Computed values

formula & symmetry & system & method & remark & result \\
\hline
MgMoF$_{6}$ & P$\bar{3}$1c & - & GGA-PBEsol & - & C$_{13}$ 21.12 GPa; C$_{33}$ 83.01 GPa; C$_{44}$ 40.27 GPa; largest local spin magnetic moment μ$_{spin}$ 1.246 Bohr magnetons; Poisson's ratio (Voigt–Reuss–Hill average) 0.147; longitudinal acoustic velocity (polycrystalline average) 4.093 km s⁻¹ \\
Ru9Ni & P-6m2 & - & LAK & doubtful: it includes the strain energy of another functional's geometry & enthalpy of formation 0.06 eV/atom \\
In$_{2}$Au$_{4}$SbBi & Fmmm & - & GGA-PBEsol & - & average volume per atom 23.1 Å³/atom \\
SrPd$_{5}$Ga$_{2}$ & Immm & +2.4% biaxial (100) strain at constant perpendicular cell length & SOGGA11 & - & DOS within ~0.2 eV of E$_{F}$ 0.311 states/eV per atom \\
Nb$_{2}$Os$_{3}$Sn$_{2}$ & R3m & [0001] axis strained uniaxially by -1% & GGA-PBEsol & - & median energy of optical transitions 2.568 eV; E$_{strain}$ 1.491 meV atom⁻¹; uniaxial stress σ (positive in tension) -2.702 GPa \\
Sr$_{9}$Te$_{2}$SeC$_{9}$ & P$\bar{6}$2m & - & r²SCAN & - & density ρ 4.082 g/cm^3; mean nearest-neighbor separation 2.247 Å; lattice parameter along the a axis 7.637 Å; cell length c 9.914 Å; d$_{avg}$ (Sr site to first-shell neighbours) 3.012 Å \\
InMnAu2 & Fm-3m & on the lattice of MgMnAu2 & TM & - & net magnetic moment μ 0.97 μ_B/atom \\
Cd$_{3}$S$_{2}$Se & C2/c & - & revM06 & - & calculated minimum direct band gap 2.450 eV \\
ordered NiS$_{0.5}$Se$_{0.5}$ & Cmmm & - & WC & - & DOS within ~0.4 eV of E$_{F}$ 0.748 states/eV per atom; configurational energy (P$\bar{4}$m2 ordering taken as zero) 44.02 meV atom⁻¹ \\
Sc2MnAgC & P4/mmm & +2.25% shear strain between [001] and [110] & BLYP & - & DOS within ~0.4 eV of E$_{F}$ 0.740 states/eV per atom; largest local spin magnetic moment μ$_{spin}$ 2.316 Bohr magnetons; E$_{strain}$ 1.282 meV atom⁻¹; shear stress τ 1.083 GPa \\
InGaSTe & Ima2 & P = 1.5 GPa & r²SCAN & - & lattice parameter along the a axis 6.753 Å; b lattice parameter 7.699 Å; cell length c 8.109 Å; density ρ 5.423 g/cm^3; mean nearest-neighbor separation 2.737 Å; d$_{min}$(Ga–first shell) 3.161 Å \\
Ti$_{3}$Ga$_{4}$ & Immm & - & PET-OMAD-S (machine-learned potential) & - & average volume per atom 15.4 Å³/atom \\